## gaseous Cr(CO)3⁻, sextet, anion of: tricarbonylchromium
B2GP-PLYP-D3(BJ)//ωB97X-D3(BJ) results
remark: a ground state's spin is unsure
electronic energy of the doublet relative to the sextet: -0.01 eV